According to r²SCAN+rVV10, a surface Ru atom (bonded to 9 Ru, and to Si of the adsorbate; level with the adsorbate-free surface's top heavy atom) beside reacted Si(nPr)Cl3 (split into C3H7Cl2Si (on Ru) and Cl (on Ru)) on clean Ru(0001) (surface coverage 0.99 nm⁻²) (remark: other products may be lower) has a length of the shortest ruthenium–ruthenium bond of 2.59 angstrom, a longest Ru–Ru bond length of 2.76 angstrom and a bond length between surface Ru and adsorbate Si of 2.29 angstrom.